First-principles data

crystal; symmetry; method; mean atomic volume [A^3/atom]
Tl2InGaCl6; R-3, No. 148; r2SCAN+rVV10; 28